Within r²SCAN+rVV10, Mn2CrTe6 in C2/m is found to have a formation energy per atom of -0.41 eV per atom.
the Co-Pt-Ni compound CoPt₂Ni₉ in P4/mmm, #123 was studied in MACE-MPA-0 (machine-learned potential), where its formation energy per atom equals -0.04 eV per atom.
Within r²SCAN, ordered In₀.₂₅Ga₀.₇₅P₀.₅As₀.₅ in Cm, #8 is found to have a lattice parameter along the a axis of 13.29 Å, a b lattice parameter of 4.004 Å, a c of 6.957 Å, a density ρ of 4.880 g/cm3, an average nearest-neighbor distance ⟨dNN⟩ of 2.404 Å and a conventional-cell β of 99.91 deg.
Within r²SCAN+D3(BJ), zirconium orthogermanate (ZrGeO₄) in P4/nbm, #125 (-1% biaxial strain in the (001) plane) is found to have an electron effective mass m* of 1.11 m0.
Within SevenNet-l3i5 (machine-learned potential), Ru2NiCu2Al5 in Cm is found to have a formation energy per atom of -0.42 eV per atom.
magnesium cadmium selenide (Mg₃Cd₄Se₇) in R3m, #160 was studied in DFT-LDA, where its calculated Eg^dir equals 0.703 eV.
the Ta-Ti compound TaTi₅ in P6/mmm, #191 was studied in r²SCAN, where its formation energy per atom equals 0.02 eV per atom.
Within rev-vdW-DF2, vanadium chromium boride (VCrB₂) in Amm2, #38 is found to have an electronic density of states near the Fermi level (within about 0.2 eV) of 0.561 states/eV per atom and an average Fermi velocity of 3.459 10⁵ m/s.
the Ir-Rh-Cd compound IrRh₆Cd in P4/mmm, #123 was studied in PET-OMAD-S (machine-learned potential), where its single-crystal elastic constant C44 equals 142.3 GPa, its νH equals 0.281, its polycrystalline longitudinal sound velocity equals 5.641 km s⁻¹, its transverse sound velocity vt of the polycrystalline aggregate equals 3.112 km s⁻¹ and its ΘD (elastic) equals 427.2 K.
Within HISS, C₈H₉NS in P1̄, #2 is found to have a calculated Eg^dir of 3.669 eV.
Within HSE06@PBE, Cd2SeTe in Pmn21 is found to have a calculated Eg^dir of 1.095 eV.
Hf5S4 in I4/m was studied in PBEsol+SOC (remark: doubtful), where its electronic density of states near the Fermi level (within about 0.2 eV) equals 0.488 states/eV per atom.
Within HSE, magnesium titanium oxide (Mg₆TiO₈) in Fm3̄m, #225 (-1% uniaxial strain along [001]) is found to have a cell volume per atom of 9.9 Å³/atom.
Within r²SCAN, TiMnIrCu in P42/mmc (remark: doubtful) is found to have a cell volume per atom of 13.7 Å³/atom.
hafnium iron nitride (Hf₂FeN) in R3̄m, #166 was studied in MACE-MPA-0 (machine-learned potential), where its GH equals 57.83 GPa, its polycrystalline Young's modulus (Hill) equals 150.3 GPa, its single-crystal elastic constant C11 equals 257.6 GPa, its single-crystal elastic constant C12 equals 111.1 GPa, its single-crystal elastic constant C13 equals 64.05 GPa and its single-crystal elastic constant C33 equals 170.3 GPa.
CoAg4Cu3 in P3m1 (+0.75% biaxial strain in the (10-10) plane) was studied in MACE-MPA-0 (machine-learned potential), where its strain energy Es equals 0.776 meV atom⁻¹ and its average in-plane stress (σxx + σyy)/2 (tensile > 0) equals 1.085 GPa.